Simulation summary

formula, system, functional, remark, Cl 2p3/2 core-level shift (CLS) from the line of Cl bound to Zr in gas-phase ZrCl₄ [eV], "Cl 2p3/2 BE shift, initial-state part (reference: Cl bonded to Zr in gas-phase ZrCl₄) [eV]", final-state contribution to the Cl 2p3/2 core-level shift relative to Cl bonded to Zr in gas-phase ZrCl₄ [eV]
bare monoclinic HfO2(-111), "Cl atom (bonded to 2 Hf of the surface) of the adsorbed product of the step ZrCl4 → ZrCl3* + Cl*, coverage 0.76 per nm²", r2SCAN ΔSCF on r2SCAN+rVV10 geometries, not checked against measurements; the product may have lower forms, -2.58, -1.32, -1.26